Computed values

When Sr2PdSb2 (C2/m) is calculated with r2SCAN+rVV10, the volume is 29.3 Å³/atom.
We ran r2SCAN+rVV10 on AgBi4La2 (P-4m2) and found that its states at the Fermi level is 0.49 per eV per atom.
When Ga3Mg10Zn3 (P-62m) is calculated with r²SCAN, the width of hyperbolic range is 0.00 eV and the mean interband ε2 from 800 to 2500 nm is 82.
When Ba2Ga4InPd3 (P-4m2) is calculated with r²SCAN, the nearest neighbours (Pd–Ga) is 2.59 Å, the nearest neighbours (In–Ga) is 2.72 Å and the nearest neighbours (Ba–Ga) is 3.44 Å.
When CuRhYb (Imma) is calculated with r²SCAN, the field gradient Vzz (Rh) is -9.88 ×10²¹ V/m², the field gradient's asymmetry (Rh) is 0.33, the field gradient Vzz (Cu) is -5.06 ×10²¹ V/m², the field gradient's asymmetry (Cu) is 0.55, the quadrupole coupling size (Cu) is 26.9 MHz and the highest NQR line (Cu) is 14.1 MHz.
When Ag2CuPd3 (P-3m1) is calculated with r²SCAN, the plasma frequency is 6.22 eV, the rms Fermi velocity is 6.82 ×10⁵ m/s, the resistivity times mean free path is 9.67 ×10⁻¹⁶ Ω m², the lowest plasma frequency is 5.44 eV, the highest plasma frequency is 6.58 eV and the resistivity times mean free path along best axis is 8.09 ×10⁻¹⁶ Ω m².
When Sr2TeBrCl (C2/m) is calculated with r2SCAN+rVV10, the volume is 38.0 Å³/atom.
We ran r²SCAN on Ca2MnS3 (Pnma) and found that its electron mass (along b) is 0.56 m_e, its electron mass (along a) is 0.83 m_e and its electron mass (along c) is 1.3 m_e.
When C7H7LaN2O8 (P-1) is calculated with r2SCAN+rVV10 shifted to the HSE06 gap, the refractive index at long wavelengths is 1.70, the electronic permittivity is 2.90, the refractive index at 589 nm is 1.73, the birefringence at long wavelengths is 0.270, the birefringence at 589 nm is 0.295 and the Abbe number is 33.
We ran r²SCAN on F11GdZr2 (Ibam) and found that its energy above hull is 9 meV/atom, its cohesive energy is 5.93 eV/atom and its density is 4.38 g/cm³.
We ran r2SCAN+rVV10 on MgCd4Te5 (I-4m2) and found that its elastic constant (C11) is 63.6 GPa, its elastic constant (C12) is 25.0 GPa, its elastic constant (C13) is 36.2 GPa, its elastic constant (C33) is 51.7 GPa, its elastic constant (C44) is 19.2 GPa and its elastic constant (C66) is 8.0 GPa.
When Cr2Ti (Fd-3m) is calculated with r²SCAN, the calculated band gap is 0.00 eV.
When ordered Zr0.75Ti0.25Mn2 (P1) is calculated with r²SCAN, the log moment slope with log volume is 1.32 and the hydrostatic bulk modulus is 80.6 GPa.
When β-Al9Cr3Si is calculated with r²SCAN, the mean Bader charge (Cr) is -1.60 e, the mean Bader charge (Al) is 0.72 e and the mean Bader charge (Si) is -1.72 e.
When Ga4In2La3 (C2/m) is calculated with r²SCAN (remark: metallic, and in good metals electrons carry most of the heat), the bulk over shear modulus is 1.37, the longitudinal sound speed is 4.41 km/s, the transverse sound speed is 2.68 km/s, the mean sound speed is 2.97 km/s, the Debye temperature is 298 K and the minimum lattice thermal conductivity is 0.62 W/(m K).
We ran r²SCAN on Cl3K2N3O5Ru (P21/m) and found that its electrons per atom (filled shells, Cl 3p) is 5.5, its band centre from the valence band top (filled shells, Cl 3p) is -1.53 eV, its electrons per atom (filled shells, O 2p) is 4.3 and its band centre from the valence band top (filled shells, O 2p) is -4.02 eV.
We ran r2SCAN+U+rVV10 shifted to the HSE06 gap on gamma-FeHO2 (Cmc21) and found that its onset of direct absorption at 1 per μm is 3.49 eV, its calculated onset above band gap is 0.23 eV, its onset of direct absorption at 10 per μm is 3.82 eV, its direct absorption at 589 nm is 0.00 per μm and its efficiency of an ideal solar cell 0.5 μm thick by direct absorption is 1.4 %.
We ran r2SCAN+rVV10 on CsGaS3 (P21/c) and found that its nearest neighbours (S–S) is 2.10 Å, its nearest neighbours (Ga–S) is 2.25 Å and its nearest neighbours (Cs–S) is 3.55 Å.
When Tl3UCl7 (P1) is calculated with r2SCAN+U, the volume is 32.3 Å³/atom.
When Ni2TiGe (P63/mmc) is calculated with r²SCAN (remark: metallic, and in good metals electrons carry most of the heat), the electronic thermal conductivity by Wiedemann Franz at 300 K is 18 W/(m K), the bulk over shear modulus is 2.14, the longitudinal sound speed is 6.29 km/s, the transverse sound speed is 3.38 km/s, the mean sound speed is 3.77 km/s, the Debye temperature is 479 K and the minimum lattice thermal conductivity is 1.3 W/(m K).
We ran r2SCAN+rVV10 on CrSe3 (P21/c) and found that its electrons per atom (filled shells, Cr 3d) is 4.8, its band centre from the valence band top (filled shells, Cr 3d) is -1.96 eV, its electrons per atom (filled shells, Se 4p) is 4.3 and its band centre from the valence band top (filled shells, Se 4p) is -2.95 eV.
We ran r²SCAN on Sc3AlC3 (Pmma) and found that its bulk modulus is 102 GPa.
We ran r²SCAN on Y8CoZn2 (C2/m) and found that its mean spins with what they induce (Co) is 1.5 μB.
When Cl9Hg2MnRb3 (P-3m1) is calculated with r2SCAN+U+rVV10, the formation energy is -1.55 eV/atom.
When La2P2Pd (P63/mmc) is calculated with r²SCAN, the interband ε2 (3 eV) is 8.0 and the interband ε2 (5 eV) is 7.2.
When AgAu4LaMg2 (R-3m) is calculated with r²SCAN, the interband ε2 (0.5 eV) is 53, the interband ε2 (0.75 eV) is 45, the interband ε2 (1 eV) is 40, the interband ε2 (1.25 eV) is 34, the interband ε2 (1.5 eV) is 26 and the interband ε2 (2 eV) is 22.
When Fe4Ni3Pt (Pmma) is calculated with HSE, the calculated band gap is 0.00 eV.
We ran r2SCAN+U on Ba3CaFe2O9 (P63/mmc) and found that its energy above hull is 0.0 meV/atom and its density is 5.68 g/cm³.
We ran r²SCAN on AuPdPt3 (C2/m) and found that its interband ε2 (3 eV) is 9.2 and its interband ε2 (5 eV) is 5.1.
We ran r2SCAN+rVV10 shifted to the HSE06 gap on Ag2TeSeS2 (Cmc21) and found that its calculated onset above band gap is 0.46 eV, its onset of direct absorption at 10 per μm is 2.47 eV, its direct absorption at 589 nm is 0.00 per μm and its efficiency of an ideal solar cell 0.5 μm thick by direct absorption is 12.7 %.
When GeMn2 (I4/mmm) is calculated with r²SCAN, the mean Bader basin volume (Mn) is 12.4 Å³ and the mean Bader basin volume (Ge) is 19.5 Å³.
When CsFeO7P2 (P21/c) is calculated with HSE, the calculated band gap is 3.95 eV.